1. one Cr atom on suspended single-layer 1H-MoTe₂ with one O substituting for Te on the upper side: r2SCAN+rVV10 (remark: this method missed its lab check) binding energy (at its deepest site, against the free atom, positive if bound) 1.85 eV, energy relative to the free atom (at the transition state for passing through) -0.25 eV, energy relative to bulk Cr (at its deepest site) 1.90 eV, energy relative to bulk Cr (at the transition state for passing through) 3.50 eV, energy relative to an adatom on the pristine sheet (at its deepest site) -0.72 eV, energy relative to an adatom on the pristine sheet (at the transition state for passing through) 0.88 eV
2. (010) YF₃ surface, reaction Y(C2H5)* + F* + C2H6(g) → Y(C2H5)2* + HF(g) at a top Y atom (originally bonded to 8 F), 1.66 nm² cell: RPBE//r2SCAN+rVV10 (remark: not checked against measurements) reaction energy of the ligand's uptake 3.38 eV